First-principles data

PET-OMat-S (machine-learned potential) gives AlB2N3 (P3m1) a V/N of 7 A^3/atom.
DFT (r2SCAN) predicts that a (010) slab of sinoite (disilicon dinitride oxide) (11.0 Å thick) has a valence band maximum below the vacuum level of 6.8 eV.
LAK gives ordered Si1.5Ge1.5N4 (Pm) (remark: doubtful: it includes the strain energy of another functional's geometry) an energy of mixing ΔE_mix (reference states: Si3N4 and Ge3N4, both in space group P63/m) of 22.15 meV/atom.
DFT (PBEsol) gives a (110) slab of CsCl-type cobalt monosilicide (Pm-3m) (11.7 Å thick) a net magnetic moment μ of 0.2 μ_B/atom.
DFT-LDA gives In3Al4GaAs8 (Amm2) a V/N of 24 A^3/atom.
DFT (PBE) predicts that a (10-10) thin film of Nb2C (niobium hemicarbide) (roughly 11 Å in thickness, outermost Nb sites occupied by Ti) has an electron work function of 3.1 eV.
DFT (r2SCAN) gives a substitutional silicon impurity at the arsenic site (site 1 of 2) in B3As2Sb (P3m1) (substitution level 1/8) a cell length a of 3.488 Å, a c lattice constant of 8.595 Å, a doped-site bond distance d_avg, averaged over the 4 nearest neighbours of 2.062 Å and a change in average atomic volume of -0.675 %.
DFT (PBEsol) gives rutile SnO2 (P42/mnm) a cell length a of 4.762 Å, a c lattice constant of 3.206 Å, a crystallographic density D_x of 6.885 g/cm3, a mean distance to the closest neighbouring atom of 2.062 Å and a mean separation ⟨d⟩ between tin and its 6 closest neighbors of 2.065 Å. As measured, it has a = 4.737, c = 3.186 Å (tetragonal) and a density of 6.95 g/cm³ (298 K).